Simulation summary

ZrN in Fm-3m, vacancy-assisted Cd migration, replacing nitrogen, with a nitrogen-site vacancy as its partner
functional: DFT (r2SCAN)
Bader charge of Cd (in the lowest state): -1.26 e
magnetic moment of Cd (in the lowest state): 0 μB
relaxation volume (in the lowest state): 18.5 Å³
shortest Cd-Zr distance (in the lowest state): 2.53 Å
shortest Cd-N distance (in the lowest state): 3.27 Å

hexagonal GaN, B–Cd complex (B_{Ga}–Cd_{Ga}), charge -1, atom: Cd with 4 N at 2.19 to 2.21 Å, part of the defect
functional: DFT (r2SCAN)
Bader charge of Cd (ground state): 0.98 e

Ta4N3 in I4/mmm, Cd on Ta's site, vacancy-ordered rock-salt structure, the lowest of the inequivalent sites
functional: DFT (r2SCAN)
Bader charge of Cd: 0.61 e
magnetic moment of Cd: 0 μB
relaxation volume: 4.1 Å³
shortest Cd-N distance: 2.32 Å
shortest Cd-Ta distance: 2.80 Å

zinc-blende CdTe, Cl–Na complex (Cl_{Te}–Na_{Cd}), net charge 0 e
functional: DFT (r2SCAN)
Bader charge of Cd (mean over 3 atoms 3.4 Å from the defect's centre): 0.68 e
Bader charge of Te (mean over 3 atoms 3.9 Å from the defect's centre): -0.70 e
Bader charge of Te (mean over 5 atoms 4.7 Å from the defect's centre): -0.61 e
Bader charge of Te (mean over 3 atoms 5.4 Å from the defect's centre): -0.60 e
Bader charge of Cd (mean over 2 atoms 6.3 Å from the defect's centre): 0.61 e

one cadmium atom on an unsupported 1H-WS2 monolayer with two neighbouring columns of sulfur removed, at its landing site
functional: r2SCAN+rVV10
Bader charge of Cd: 0.48 e
Hirshfeld moment of Cd: 0.00 μB
net spin moment: 0.0 μB
shortest Cd-W distance: 2.81 Å

HfN in Fm-3m, additional atom of cadmium, in a N site, the original N pushed off it
functional: DFT (r2SCAN)
Bader charge of Cd: -0.92 e
magnetic moment of Cd: 0 μB
relaxation volume: 29.5 Å³
shortest Cd-N distance: 2.03 Å
shortest Cd-Hf distance: 2.46 Å

W2C in P-31m, interstitial Cd
functional: DFT (r2SCAN)
Bader charge of Cd: 0.14 e
magnetic moment of Cd: 0 μB
relaxation volume: 17.2 Å³
shortest Cd-C distance: 2.34 Å
shortest Cd-W distance: 2.55 Å